Calculated properties

At the MACE-MPA-0 (machine-learned potential) level, Al2Ga6NAs7 [P3m1] shows a compression modulus of 73 GPa.
According to MACE-MPA-0 (machine-learned potential), Al2CuCo2 [P3m1] has a compression modulus of 125 GPa.
According to PET-OMat-S (machine-learned potential), CuRh [Cm] has a compression modulus of 184 GPa.
According to PET-OMat-S (machine-learned potential), Cu3Au-type Au3Fe (remark: not the ground state) has a compression modulus of 131 GPa.